First-principles data

Crystal  Space group  System  Theory  Remark  Effective mass of electrons [m₀]  measured
C12H8AgN5O3  C2, monoclinic  -  r2SCAN  -  2.52  -
CO2  Pbcn  -  HSE06+D3  -  0.71  -
ZnSiO$_{3}$  R32, #155  (0001) in-plane biaxial strain of -1.5%  PBEsol+D3  -  0.33  -
SnIn$_{2}$ZnO$_{6}$  R3, #146  -  mBJ  -  0.29  -
In$_{4}$CsI$_{5}$  R$\bar{3}$m, #166  -  vdW-DF3-opt2  -  0.38  -
C2H6N4Se2  P21/c  +1.5% biaxial strain in the (001) plane, other dimensions held  r2SCAN  -  3.36  -
TaCa$_{2}$N$_{3}$  C2/m, #12  -  PBEsol  -  0.32  -
ordered MgSn$_{0.75}$Ge$_{0.25}$As$_{2}$  P1, #1  +2% [001] uniaxial strain, lateral dimensions fixed  LDA  -  0.05  -
C$_{26}$H$_{20}$N$_{2}$O$_{4}$Se$_{4}$  C2/c, #15  -  SCAN+rVV10  -  2.25  -
ordered In$_{0.4}$Al$_{0.6}$As$_{0.2}$Sb$_{0.8}$  Cm, #8  -  rSCAN  -  0.08  -
NaAlTe2  P-3m1  -  PBEsol+D3(BJ)  -  0.29  -
C$_{7}$Cl$_{5}$N  Pc, #7  -  r2SCAN+rVV10  -  2.47  -
Sb$_{2}$S$_{3}$  P2$_{1}$/m, #11  -  rev-vdW-DF2  -  0.29  -
Hf$_{2}$CN$_{4}$  P$\bar{3}$m1, #164  -  LDA  -  1.16  -
ordered SrTa$_{0.5}$Nb$_{0.5}$NO$_{2}$  P4cc, #103  -  r2SCAN  -  0.58  -
Al$_{4}$Ga$_{2}$AsP$_{5}$  P3m1, #156  -  HSE06  -  0.33  -
H$_{3}$Se$_{2}$  P1, #1  P = 2 GPa  rev-vdW-DF2  -  0.33  -
SnO  Pca2$_{1}$, #29  under uniaxial strain of -1.5% in the [100] direction  HSE06  -  0.44  -
NaYIn2I6  R3, No. 146  -  PBEsol  -  1.39  -
ordered AgCd$_{0.5}$Zn$_{1.5}$GaS$_{4}$  P1, #1  under uniaxial strain of -3% in the [010] direction  PBEsol  -  0.15  -
wurtzite GaAs  P63mc  -1.5% biaxial strain in the (11-20) plane  PBEsol  doubtful: two programs disagree under PBEsol  0.14  unstrained GaAs (phase not stated): electron mass = 0.067 m_e (isotropic)
SnRb$_{2}$BrI$_{3}$  I4mm, #107  -  r2SCAN  -  0.17  -
H2AlCl5  P1, No. 1  -  GAM  -  0.51  -
HgZn3Se3Te  P3m1  -  TASK  -  0.12  -